Computed values

Within LAK on r2SCAN geometries, an O atom (bonded to 1 In and 2 Ga at 1.81 to 2.13 Å) in reduced-density amorphous InGaZnO4 (ρ = 4.75 g cm⁻³) (defect-free quenched configuration #7) (remark: such values missed their lab check; a learned potential made the glass) is found to have an oxygen-17 quadrupolar coupling C_Q of 4.36 MHz.